First-principles data

We ran r2SCAN on Au3AlSbBi [No. 11] (remark: doubtful: it includes the strain energy of another functional's geometry) and found that its E_form is -0.08 eV per atom.

We ran LAK on spinel Ni3S4 (under 12 GPa) and found that its N(E) within ~0.4 eV of EF is 0.536 states/eV per atom.

When Pd2AuAgSn4 [P-3m1] (+1.5% uniaxial strain along [0001]) is calculated with PBEsol, the cell volume per atom is 21.1 Å^3/atom.

We ran r2SCAN-L on Cs2KSbF6 [No. 225] and found that its cell volume per atom is 21.1 Å^3/atom.

When VRuNiPt [No. 47] is calculated with MACE-MPA-0 (machine-learned potential), the E_form is -0.32 eV per atom.

We ran PBEsol on rhombohedral BaBiO3 [No. 148] ([0001], [11-20] shear strain component = +2.4%) and found that its N(E) within ~0.2 eV of EF is 0.047 states/eV per atom and its shear stress is 0.659 GPa.

When CsRb3Gd4S8 [R-3m] (on the lattice of CsRb3Gd4Se8) is calculated with r2SCAN, the theoretical electronic band gap is 2.56 eV.

We ran rMS-RPBEl on Al6N3P2As [No. 25] (under 4 GPa) and found that its theoretical electronic band gap is 0.00 eV.

We ran r2SCAN on Fe10AlGa5 [No. 71] (remark: doubtful: it relaxed to a cell whose proportions differ from the given one's by over 8%) and found that its total magnetic moment per atom is 1.61 μ_B/atom.

When Cd3MgZn2Se5Te [No. 8] ([100], [010] shear strain component = +2.25%) is calculated with HSE06, the theoretical electronic band gap is 1.85 eV.

When PbSn2HgTe4 [No. 65] is calculated with r2SCAN, the calculated density is 7.536 g/cm3 and the mean NN distance is 3.140 Å.

We ran LDA on CO2 [No. 136] and found that its electron effective mass m* is 0.85 mₑ.